Simulation summary

tetragonal AlSr2BaO in P4/mmm, tetragonal by DFT (LDA) (remark: doubtful: the cell and its end members may not have kept one structure) -> energy of mixing ΔE_mix (reference states: Ba3AlO and Sr3AlO, both in space group Pm-3m) 5.373 meV/atom